First-principles data

## InAlO3 in Pnma
r2SCAN results
average vibrational frequency of the indium atoms: 168 cm^-1
average vibrational frequency of the aluminum atoms: 414 cm^-1
average vibrational frequency of the oxygen atoms: 476 cm^-1

## SrCa(CO3)2 in Pmc21
r2SCAN results
remark: without LO-TO splitting
ω_max(Γ): 1552 cm^-1